When aluminum niobium oxide (AlNbO4) (space group F-43m, cubic) is calculated with HSE06, the electron effective mass is 0.69 m₀.

We ran r2SCAN on InScNa2I4Br2 (space group P-1, triclinic) (remark: doubtful) and found that its electron effective mass is 1.09 m₀.

We ran PBEsol on BiSb3O6 (space group Pc, monoclinic) and found that its electron effective mass is 0.53 m₀.

When CaAsPN4 (space group Cc, monoclinic) is calculated with optB88-vdW, the electron effective mass is 0.64 m₀.

When TlCaSeCl (space group R3m, rhombohedral) is calculated with LDA (VWN), the electron effective mass is 1.20 m₀.

We ran r2SCAN on Pb5Te3SSe (space group Cm, monoclinic) (remark: doubtful) and found that its electron effective mass is 0.20 m₀.

When Al4Ga2Sb3As3 (space group Pmm2, orthorhombic) is calculated with r2SCAN, the electron effective mass is 0.17 m₀.

When Ga2CuAgTe2S2 (space group C2, monoclinic) is calculated with r2SCAN, the electron effective mass is 0.10 m₀.

We ran r2SCAN on NaHBrI (space group Pm) and found that its electron effective mass is 0.34 m₀.

We ran LDA on InAlTe3 (space group Cmc21) and found that its electron effective mass is 0.63 m₀.

When La3NOS2 (space group C2/m, monoclinic) is calculated with r2SCAN, the electron effective mass is 1.02 m₀.

When vanadium cobalt silicide (VCoSi) (space group F-43m, cubic) is calculated with PBEsol, the electron effective mass is 0.34 m₀.

We ran LDA on BiScO2S (space group P4mm) and found that its electron effective mass is 0.30 m₀.

We ran r²SCAN+rVV10 on Zn2PbSrO2S2 (space group P3m1, trigonal) and found that its electron effective mass is 0.30 m₀.

We ran HSE06 on silver lead tin chloride (Ag2PbSnCl6) (space group R3, rhombohedral) and found that its electron effective mass is 0.88 m₀.

When barium strontium zinc sulfide (Ba2SrZnS4) (space group Cmmm, orthorhombic) is calculated with r2SCAN, the electron effective mass is 0.27 m₀.